Simulation summary

Mo(110)/w-Al₀.₆₇Sc₀.₃₃N(0001)/Mo(110) capacitor in short circuit, 8 cation planes thick, ordered alloy with zigzag chains of the rarer cation, bcc Mo strained to fit the film, abrupt single-domain model, with 1/3 N removed and 1/3 O added for each outermost cation at its top interface, polarized away from the top interface, at the interface that the polarization points away from; r2SCAN+rVV10 (remark: not checked against measurements); areal density of contacts between aluminum in the film and molybdenum in the electrode: 12.1 per nm²; shortest Al(film)–Mo(electrode) distance: 2.69 Å; average Al–Mo contact length (Al in the film, Mo in the electrode): 3.02 Å; areal density of contacts between scandium in the film and molybdenum in the electrode: 13.3 per nm²; shortest Sc(film)–Mo(electrode) distance: 2.70 Å; average Sc–Mo contact length (Sc in the film, Mo in the electrode): 3.22 Å